According to r2SCAN, silicon-site rhodium in beta-Si<sub>3</sub>N<sub>4</sub> in P6<sub>3</sub>/m (net spin 3 μB at charge -2 and 2 μB at charge -3, in a metastable form at charge -3) (remark: one charge is never the lowest (negative U)) has a mass-weighted displacement ΔQ between the charge states (-2/-3) of 6.34 amu^½ Å and a largest displacement of an atom between the charge states (-2/-3) of 0.73 Å.
At the HISS level, hafnium-site beryllium in monoclinic HfO<sub>2</sub> (net spin 0 μB at charge 0 and 1 μB at charge -1, in a metastable form at charge -1) (remark: it has rearranged away from the named sites; the same atoms are lower as another defect; one charge is never the lowest (negative U)) shows a mass-weighted displacement ΔQ between the charge states (0/-1) of 6.12 amu^½ Å and a largest displacement of an atom between the charge states (0/-1) of 0.88 Å.
At the r2SCAN level, silicon-site copper in α-quartz SiO<sub>2</sub> in P3<sub>2</sub>21 (net spin 2 μB at charge -1 and 1 μB at charge -2) shows a mass-weighted displacement ΔQ between the charge states (-1/-2) of 2.46 amu^½ Å and a largest displacement of an atom between the charge states (-1/-2) of 0.23 Å.
According to r2SCAN, the molybdenum interstitial in GaN (net spin 2 μB at charge +4 and 3 μB at charge +3, in a metastable form at charge +4) (remark: one charge would lose its carrier to a band) has a mass-weighted displacement ΔQ between the charge states (+4/+3) of 2.47 amu^½ Å and a largest displacement of an atom between the charge states (+4/+3) of 0.15 Å.
At the r2SCAN level, copper on a lattice site in Si (net spin 0 μB at charge -1 and 1 μB at charge -2) (remark: the spin is unsure) shows a mass-weighted displacement ΔQ between the charge states (-1/-2) of 1.23 amu^½ Å and a largest displacement of an atom between the charge states (-1/-2) of 0.07 Å.
At the HSE06 level, interstitial H near the interface of Al2O3 on 4H-SiC(0001) (4.9 Å into the amorphous Al2O3 from interface 1, the Si face, (0001), of 4H-SiC against Al2O3, bonded to 1 O at charge +1, bonded to 2 Al at charge -1) (remark: one site in one model; its depth differs with its charge; this method missed its lab check; includes rebonding) shows a mass-weighted displacement ΔQ between the charge states (+1/-1) of 10.2 amu^½ Å.
According to HSE06, oxygen vacancy near the a-Al<sub>2</sub>O<sub>3</sub>/a-SiO<sub>2</sub> interface (5.2 Å into the amorphous Al2O3 from interface 1, at a site bonded to 4 Al) (remark: one site in one model; a nearby site is lower; a lower state of another sort isn't counted; includes a wider rearrangement of the stack; a lower structure may be missing; this method missed its lab check; includes rebonding) has a mass-weighted displacement ΔQ between the charge states (+2/0) of 22.7 amu^½ Å.
At the r2SCAN level, aluminum-site ruthenium in AlN (net spin 2 μB at charge -1 and 3 μB at charge -2) (remark: the spin is unsure) shows a mass-weighted displacement ΔQ between the charge states (-1/-2) of 5.60 amu^½ Å and a largest displacement of an atom between the charge states (-1/-2) of 0.50 Å.
According to r2SCAN, Cd on Si's site in 4H-SiC in P63mc (on the hexagonal site of Si, net spin 1 μB at charge -1 and 0 μB at charge -2) has a mass-weighted displacement ΔQ between the charge states (-1/-2) of 0.64 amu^½ Å and a largest displacement of an atom between the charge states (-1/-2) of 0.05 Å.
At the HSE06 level, V_O near the interfaces of a Hf<sub>0.5</sub>Zr<sub>0.5</sub>O<sub>2</sub>/SiO<sub>2</sub> bilayer on Si(001) (1.7 Å into the amorphous SiO2 from interface 3, the second interface of SiO2 with Hf0.5Zr0.5O2, at a site bonded to 2 Si) (remark: one site in one model; one charge is only metastable; this method missed its lab check; includes rebonding) shows a mass-weighted displacement ΔQ between the charge states (+1/0) of 10.4 amu^½ Å.
At the HISS level, zinc-site aluminum neighboring an oxygen-site vacancy in InGaZnO<sub>4</sub> in P2/m (with its cations ordered, on the O site with 3 In + 1 Zn neighbours at a mean 2.12 Å, net spin 0 μB at charge +3 and 1 μB at charge +2) (remark: one charge is never the lowest (negative U); the pair isn't bound at some charges) shows a mass-weighted displacement ΔQ between the charge states (+3/+2) of 3.82 amu^½ Å and a largest displacement of an atom between the charge states (+3/+2) of 0.18 Å.
According to DD-r2SCAN, aluminum-site gallium in corundum (Al<sub>2</sub>O<sub>3</sub>) (net spin 1 μB at charge +1 and 0 μB at charge 0) has a mass-weighted displacement ΔQ between the charge states (+1/0) of 2.05 amu^½ Å and a largest displacement of an atom between the charge states (+1/0) of 0.19 Å.
At the HSE06 level, interstitial Ga in beta-Ga2O3 in C2/m (net spin 0 μB at charge +3 and 1 μB at charge +2) (remark: one charge is never the lowest (negative U)) shows a mass-weighted displacement ΔQ between the charge states (+3/+2) of 3.01 amu^½ Å and a largest displacement of an atom between the charge states (+3/+2) of 0.20 Å.
At the HSE06 level, lanthanum-site yttrium in hexagonal La<sub>2</sub>O<sub>3</sub> (net spin 1 μB at charge +1 and 0 μB at charge 0) shows a mass-weighted displacement ΔQ between the charge states (+1/0) of 4.53 amu^½ Å and a largest displacement of an atom between the charge states (+1/0) of 0.36 Å.
At the HSE06 level, interstitial H atom in the vicinity of the a-HfO<sub>2</sub>/a-InGaZnO<sub>4</sub> interface (0.3 Å into the amorphous HfO2 from interface 1, bonded to 1 O at charge +1, bonded to 1 In + 1 Zn at charge -1) (remark: one site in one model; one charge is only metastable; its depth differs with its charge; this method missed its lab check; includes rebonding) shows a mass-weighted displacement ΔQ between the charge states (+1/-1) of 12.2 amu^½ Å.
According to HSE06+D3(BJ), a singly coordinated O bonded to one Hf near the a-HfO<sub>2</sub>/monolayer MoS<sub>2</sub> interface (2.0 Å into the amorphous HfO2 from interface 1) (remark: one site in one model; this method missed its lab check; includes rebonding) has a mass-weighted displacement ΔQ between the charge states (+1/-1) of 14.4 amu^½ Å.
At the HISS level, zirconium-site mercury in monoclinic ZrO<sub>2</sub> (net spin 0 μB at charge 0 and 1 μB at charge -1, in a metastable form at charge -1) (remark: one charge is never the lowest (negative U)) shows a mass-weighted displacement ΔQ between the charge states (0/-1) of 7.32 amu^½ Å and a largest displacement of an atom between the charge states (0/-1) of 0.46 Å.
According to HSE06, interstitial O atom in the vicinity of the a-SiO<sub>2</sub>/a-InGaZnO<sub>4</sub> interface (6.2 Å into the amorphous InGaZnO4 from interface 2, bonded to 1 In + 1 O + 1 Zn at charge +2, bonded to 2 Ga + 1 In + 1 Zn at charge -2) (remark: one site in one model; the defect moves or rebonds away from this site; not converged with the cell's size; an unsure charge correction; this method missed its lab check; includes rebonding) has a mass-weighted displacement ΔQ between the charge states (+2/0) of 23.4 amu^½ Å.